DFT results

With optPBE-vdW, we obtain for AsK3P2 [C2/c] (under uniaxial strain of -0.8% in the [100] direction) a CBM effective mass of 1.66 m_e.